Calculated properties

formula & symmetry & case & theory & remark & result \\
\hline
Ba2Cd2Au4ZnCu & C222 & on the lattice of Ba2Cd2Au4ZnAg & HISS & doubtful & mean density of states in a window of roughly ±0.2 eV centred on E$_{F}$ 0.319 states/eV per atom \\
monoclinic Mg$_{3}$PCl$_{3}$ & Pm, no. 6 & - & PET-OMat-S (machine-learned potential) & - & Hill shear modulus 7.35 GPa; Young's modulus (Voigt–Reuss–Hill average) 19.46 GPa; ν$_{H}$ 0.323; aggregate compressional wave velocity V$_{P}$ 3.989 km/s; transverse acoustic velocity v$_{T}$ in polycrystalline form 2.039 km/s; elastic-constant Debye temperature T$_{D}$ 223.4 K \\